r2SCAN+rVV10 gives a freestanding (011)-oriented HfO$_2$ thin film 8 cation layers thick, cut from the ferroelectric orthorhombic Pca2_1 phase (polar axis ∥ c, adsorbate-free, P+ and P− faces refer to the as-cut slab) (remark: not checked against measurements; the film left that phase as it relaxed, and what it became depends on the search) an effective coordination number in cation layer 7 (counted from the polarization's positive face) of 6.5 and an effective coordination number in cation layer 8 (counted from the polarization's positive face) of 5.6.
r2SCAN+rVV10 predicts that a free-standing (100) film of 8 cation layers cut from tetragonal (P42/nmc) Hf0.5Zr0.5O2 (indexed on a 3.6 × 3.6 × 5.2 Å cell, Hf and Zr in alternate planes, at -3% biaxial strain, bare) (remark: not checked against measurements; the film left that phase as it relaxed, and what it became depends on the search) has an effective coordination number in cation layer 7 (counted from the face with the higher vacuum level) of 6.5 and an effective coordination number in cation layer 8 (counted from the face with the higher vacuum level) of 5.5.
r2SCAN+rVV10 predicts that a freestanding (101)-oriented ZrO$_2$ thin film 8 cation layers thick, cut from the ferroelectric orthorhombic Pca2_1 phase (polar c axis, 1×2 supercell, 1 F⁻ adsorbed on the positive surface and as many O replaced by F on the negative surface per 74 Å² cell) (remark: not checked against measurements) has an effective coordination number in cation layer 7 (counted from the polarization's positive face) of 6.3 and an effective coordination number in cation layer 8 (counted from the polarization's positive face) of 5.2.